DFT results

bare W(110) surface, reaction MoCl5 → MoCl4* + Cl* at a full inhibitor layer of 1,3-diisopropylimidazol-2-ylidene (bound by IiPr → C9H15N2* + ½ H2; 1.3 per nm²), supercell area 1.48 nm², p$_{gas}$ = 10 Pa by transition-state theory on r2SCAN+rVV10 (remark: not checked against measurements; an unconfirmed saddle; other bonds change too; the inhibitors move aside, over an unknown barrier; with estimated vibrations) → log10 of the reverse rate constant in s⁻¹ (400 °C) 7.0
O-terminated TiN(111) with 1 ML O on the sites of the next N layer and H on 1/3 of the O atoms, reaction O-H* + WF6 → O-WF5* + HF, supercell area 0.93 nm², p$_{gas}$ = 10 Pa by transition-state theory on optB88-vdW//r2SCAN+rVV10 (remark: r2SCAN+rVV10 missed its lab check on sticking probabilities) → log10 of the reverse rate constant in s⁻¹ (250 °C) 8.1, log10 of the reaction probability per collision (250 °C) -2.7
bare Ru(0001) surface, reaction [C4H9O3P]H* + HfCp(NMe2)3 → [C4H9O3P]Hf(C5H5)(NMe2)2* + HNMe2 (HfCp(NMe2)3 = (cyclopentadienyl)tris(dimethylamido)hafnium) at a full inhibitor layer of butylphosphonic acid (bound by BuPO3H2 → PC4H10O3* + ½ H2; 5.7 per nm²), less one molecule per cell,, supercell area 1.57 nm², p$_{gas}$ = 10 Pa by transition-state theory on rev-vdW-DF2//r2SCAN+rVV10 (remark: not checked against measurements; a spectator ligand has slipped on or left its metal; an unconfirmed saddle; the reference layer relaxed to a lower form; with estimated vibrations) → log10 of the reverse rate constant in s⁻¹ (250 °C) 12.2